First-principles data

We ran DFT (r2SCAN) on iron replacing cobalt (FeCo) (4-fold site) in Co₅B₂P (Fmmm, orthorhombic) (on 1 of 20 sublattice sites) and found that its a-axis lattice constant is 7.681 Å, its lattice parameter b is 7.685 Å, its cell parameter along the c axis is 9.922 Å, its average of the 4 shortest interatomic distances from the doping site is 2.241 Å and its volumetric strain based on volume per atom is 0.294 %. When a (010) slab of ZrTi₂WN₂ (zirconium titanium tungsten nitride) (Amm2, orthorhombic) (film thickness 13.8 Å) is calculated with DFT (LDA), the density of states N(E) averaged over approximately EF ± 0.2 eV is 0.753 states/eV per atom. We ran DFT (LDA) on Ti₂Co intermetallic (Fd3̄m, cubic) (remark: doubtful: it includes the strain energy of another functional's geometry) and found that its formation energy is -0.31 eV per atom. When a (010) slab of potassium nitrite (KNO₂) (P2₁/c, monoclinic) (film thickness 9.5 Å) is calculated with HSEsol, the electron affinity χ is 2.01 eV. We ran DFT (r2SCAN) on a (110) slab of TaWMoSi₆ (tantalum tungsten molybdenum silicide) (I4mm, tetragonal) (film thickness 4.5 Å) and found that its density of states N(E) averaged over approximately EF ± 0.2 eV is 0.620 states/eV per atom. We ran r2SCAN+SOC on YScAs (yttrium scandium arsenide) (P4/nmm, tetragonal) and found that its average volume per atom is 22.2 Å³ per atom. When the (100) surface of PdCu3 (I4/mmm) (3.7 Å film) is calculated with HISS+SOC (remark: doubtful: the k-mesh, or the interpolation on it, may be too coarse), the density of states N(E) averaged over approximately EF ± 0.2 eV is 0.353 states/eV per atom. When the (10-10) surface of Cs2KI3 (P-3m1) (13.6 Å film) is calculated with HSE12, the electron affinity χ is 1.92 eV. When GaAl3As2Sb2 (P3m1) is calculated with PET-OMAD-S (machine-learned potential), the formation energy is -0.21 eV per atom. When Te substituting for Mg in MgAl2O4 spinel (Fd-3m) (1 in 8) is calculated with DFT (r2SCAN) (remark: doubtful: two programs disagree under PBEsol), the substitutional energy is 9.62 eV. When the (100) RbNa₂SbO₄ surface (I4̄2m, tetragonal) (film thickness 14.9 Å) is calculated with HSE12s, the electron affinity χ is 3.22 eV. We ran DFT (r2SCAN) on YRhAu2 (I-4m2) and found that its formation energy is -0.67 eV per atom. When ordered AuBr₀.₅I₀.₅ (Cmme, orthorhombic) is calculated with r2SCAN+rVV10, the calculated largest energy gap near the Fermi level is 1.594 eV and the calculated highest occupied to lowest unoccupied eigenvalue gap is 1.594 eV. We ran r2SCAN-L on InAlS2 (P-1) and found that its average volume per atom is 24.7 Å³ per atom. We ran EV93 on FeSi-type RuGe and found that its calculated highest occupied to lowest unoccupied eigenvalue gap is 0.141 eV. We ran DFT (r2SCAN) on a (110) slab of YZr₂Ga intermetallic (Cmcm, orthorhombic) (film thickness 12.5 Å) and found that its surface energy γ is 1.57 J m-2. When CaCuIn intermetallic (P6̄2m, hexagonal) is calculated with PET-OMat-S (machine-learned potential), the K0 is 49 GPa. We ran DFT (r2SCAN) on Mn₆Co₆WGe₅ (manganese cobalt tungsten germanide) (P6̄2m, hexagonal) (middle pair) and found that its density of states N(E) averaged over approximately EF ± 0.4 eV is 0.696 states/eV per atom, its spin polarization around the Fermi energy is -16.73 % and its maximum local spin moment is 3.273 μ_B. When bismuth replacing silicon (BiSi) in ordered ZnSn₀.₅Si₀.₅N₂ (Pmn2₁, orthorhombic) (on 1 of 4 sublattice sites) is calculated with DFT (LDA), the total spin moment ms of the cell is 0.926 μ_B and the maximum local spin moment is 0.186 μ_B. When CdMg3Zn2O6 (Cm) is calculated with DFT-PBEsol, the average electron effective mass is 0.25 mₑ. We ran DFT (r2SCAN) on TiTaO4 (P2/c) and found that its formation energy is -3.14 eV per atom. We ran DFT (LDA) on Cd₃Zn₂HgO₆ (cadmium zinc mercury oxide) (C2/m, monoclinic) (remark: doubtful: it includes the strain energy of another functional's geometry) and found that its mixing energy relative to CdHgO₂ and CdZnO₂ in the R3̄m structure is 50.79 meV/atom. We ran DFT-PBEsol on the (001) NaCl-type plutonium monoantimonide surface (film thickness 12.3 Å) and found that its average nearest-neighbor distance ⟨dNN⟩ is 3.058 Å, its extent of the slab's atomic coordinates along the surface normal is 9.503 Å and its minimum nearest-neighbour distance is 3.035 Å. We ran DFT (r2SCAN) on the (110) ordered Rb₀.₅K₀.₅Cl surface (Fm3̄m, cubic) (film thickness 5.4 Å) and found that its electron affinity χ is 0.81 eV.